Computed values

At the PBEsol level, tetragonal spinel V2ZnO4 (at 2 GPa) shows a net spin moment of 0.0 Bohr magnetons per atom.